Calculated properties

r2SCAN gives CdCuO2 [I-42d] a volume of 13.7 Å³/atom. HLE17 gives cadmium diarsenide [I4122] ((100) plane strained biaxially by +1.6%, remaining dimensions unchanged) a calculated band gap of 0.46 eV. When unstrained CdAs2 (tetragonal, I4122) is measured, the band gap is 1.0 eV. HSE06 predicts that vanadium monoselenide [P63/mmc] (remark: not the ground state; doubtful) has a calculated band gap of 1.27 eV. PBEsol predicts that RuFe2ZnC [P4/mmm] (remark: without LO-TO splitting) has a highest zone-center phonon frequency of 671 cm-1. BLYP predicts that CdTlSbS [R3m] has a bulk modulus of 34 GPa. HSE06 predicts that YTaGa [P4/nmm] has a volume of 21.9 Å³/atom. rev-vdW-DF2 gives NbCdI4 [C2/m] (remark: doubtful: the cells may be in different spin or electronic states, so their differences needn't come from the stated change) a formation energy of -0.64 eV/atom. r2SCAN gives RbKSrCr2O8 [R3m] (+1.5% biaxial strain in the (0001) plane) (remark: doubtful) a hole mass (harmonic mean over directions) of 3.024 m_e.